PBEsol predicts that the Pd13Sn2(010) surface (space group P-1) (11.9 Å thin film) has a work function Φ of 4.79 eV.

BEEF-vdW gives the Y4SeS2(10-11) surface (space group R-3m) (6.6 Å thin film) a work function Φ of 3.69 eV.

r2SCAN+rVV10 gives the CoAu2Zn5(100) surface (space group I4/mmm) (3.9 Å thin film) a work function Φ of 4.52 eV.

PBEsol gives the Ti5Si(10-10) surface (space group R32) (8.6 Å thin film) a work function Φ of 3.45 eV.

SOGGA predicts that the (110) surface of Cs2TaBr6 (space group Fm-3m) (7.5 Å film) has a work function Φ of 3.69 eV.

r2SCAN+rVV10+SOC gives the (001) surface of TaMoB (space group Cmcm) (6.3 Å film) a work function Φ of 3.95 eV.

rVV10 gives an ultrathin sheet of NbWSSe3 (space group Pmn2_1) (3 layers thick) (remark: doubtful) a work function Φ of 5.64 eV.

r2SCAN gives the Nb5W4Al(101) surface (space group P4/mmm) (12.7 Å thin film) a work function Φ of 3.86 eV.

LDA predicts that an ultrathin sheet of CoSeS (space group P3m1) (2 layers thick) (remark: doubtful) has a work function Φ of 5.43 eV.

HSE06 gives the (110) surface of YScAgCu (space group P4mm) (7.2 Å film) a work function Φ of 3.29 eV.

HISS predicts that a (11-20) thin film of RuAgCu2 (with a thickness of about 8 Å) (remark: doubtful) has a work function Φ of 4.13 eV.

HLE17 predicts that the NbAu2(11-20) surface (space group P6/mmm) (11.6 Å thin film) (remark: doubtful: the run may have ended in a false, metastable or unconverged electronic or spin state) has a work function Φ of 5.18 eV.

HISS gives a (100) thin film of BaAgCuSb2 (thickness t ≈ 7 Å (ordered-cell indices), Li substitution at the outermost Cu sites) a work function Φ of 4.12 eV.

BEEF-vdW gives a sheet of SnSb3Te6 a work function Φ of 5.06 eV.

PBEsol predicts that the Pd3Te2(100) surface (space group Cmcm) (3.9 Å thin film) has a work function Φ of 4.54 eV.

HSE12s gives the AuCu2Sn3(10-10) surface (space group P-3m1) (10.9 Å thin film) a work function Φ of 4.44 eV.